First-principles data

1. isolated h-BN monolayer, recoil ejection of B from the surface, kick 50° from the outward normal at a random open azimuth to the B atom, which has 3 B-N bonds to the surface and is outermost, 4.06 nm² cell at 0 K, one trajectory after a recoil of 20.46 eV: r2SCAN molecular dynamics rise of the B (at 4.53 fs) 0.54 Å, rise of the B (at 8.9 fs) 1.02 Å, rise of the B (at 15.17 fs) 1.55 Å, rise of the B (at 21.81 fs) 2.01 Å, rise of the B (at 32.14 fs) 2.54 Å, rise of the B (at 49.56 fs) 3.02 Å